Simulation summary

In experiments on CoFe (ordered CsCl type, Pm-3m), the saturation moment per atom is 2.5 μB (298 K, atomically ordered, approximate value). r2SCAN meta-GGA gives orthorhombic CoFe in Cmmm, no. 65 a net magnetic moment μ of 2.29 Bohr magnetons per atom.
DFT-LDA gives monoclinic CoNi2Mn in P2/m, no. 10 a net magnetic moment μ of 1.01 Bohr magnetons per atom.
PBE+U predicts that orthorhombic KMgFeF6 in Imma, no. 74 has a net magnetic moment μ of 0.00 Bohr magnetons per atom.
DFT (PBE) gives orthorhombic NiCu in Pmmn, no. 59 (biaxially strained by +1.5% in the (001) plane) a net magnetic moment μ of 0.14 Bohr magnetons per atom.